- GdPd2Al3 in No. 191: r²SCAN free-carrier plasma frequency 4.86 eV, rms band velocity at the Fermi level 6.35 ×10⁵ m/s, bulk resistivity × electron mean free path 14.5 ×10⁻¹⁶ Ω m², smallest intraband plasma frequency 4.76 eV, largest principal plasma frequency 5.05 eV, best-axis ρλ 14.1 ×10⁻¹⁶ Ω m²
- ScCu6Al6 in Immm: r²SCAN free-carrier plasma frequency 5.26 eV, rms band velocity at the Fermi level 7.79 ×10⁵ m/s, bulk resistivity × electron mean free path 14.4 ×10⁻¹⁶ Ω m², smallest intraband plasma frequency 4.70 eV, largest principal plasma frequency 6.17 eV, best-axis ρλ 10.5 ×10⁻¹⁶ Ω m²